Calculated properties

Crystal	Space group	System	Functional	Remark	Result
FeCo4	I4/m, tetragonal	-	DFT (r2SCAN)	the crystal is unstable	energy released in the reaction with solid sulfur 1.18 eV per S atom
Pd3Cu5	Cmmm, orthorhombic	-	DFT (r2SCAN)	the crystal is unstable	energy released in the reaction with solid sulfur 0.81 eV per S atom
YFe2Ge2	I4/mmm, tetragonal	-	DFT (r2SCAN)	-	energy released in the reaction with solid sulfur 2.59 eV per S atom; first-step mass gain due to S uptake 9.3 %
L12 TaCo3	Pm-3m, cubic	-	DFT (r2SCAN)	the crystal is unstable	energy released in the reaction with solid sulfur 1.83 eV per S atom
Fe2Ni3	P4/mmm, tetragonal	-	DFT (r2SCAN)	-	energy released in the reaction with solid sulfur 1.05 eV per S atom; first-step mass gain due to S uptake 11.1 %
ZrCu2P2	P-3m1, trigonal	species: S, start: crystal	DFT-PBEsol	-	energy released in the reaction with solid sulfur 0.89 eV per S atom; first-step mass gain due to S uptake 11.4 %
TaMnCo4	F-43m, cubic	-	DFT (r2SCAN)	the crystal is unstable	energy released in the reaction with solid sulfur 1.81 eV per S atom
CeCuIn	P-62m, hexagonal	-	DFT (r2SCAN)	-	energy released in the reaction with solid sulfur 4.27 eV per S atom; first-step mass gain due to S uptake 3.2 %
ZrCuSn	Pnma, orthorhombic	-	DFT (r2SCAN)	-	energy released in the reaction with solid sulfur 2.45 eV per S atom; first-step mass gain due to S uptake 5.9 %
HfCu2P2	P-3m1	-	DFT (r2SCAN)	-	energy released in the reaction with solid sulfur 1.22 eV per S atom; first-step mass gain due to S uptake 17.4 %
FeCo5Ga2	P4/mmm, tetragonal	-	DFT (r2SCAN)	-	energy released in the reaction with solid sulfur 1.15 eV per S atom; first-step mass gain due to S uptake 6.5 %
CaCuP	P63/mmc	-	DFT (r2SCAN)	-	energy released in the reaction with solid sulfur 2.30 eV per S atom; first-step mass gain due to S uptake 11.9 %
MnP-type MoAs	Pnma	-	DFT (r2SCAN)	the crystal is unstable	energy released in the reaction with solid sulfur 1.42 eV per S atom
CuAuSn	I4/mmm, tetragonal	-	DFT (r2SCAN)	the crystal is unstable	energy released in the reaction with solid sulfur 1.10 eV per S atom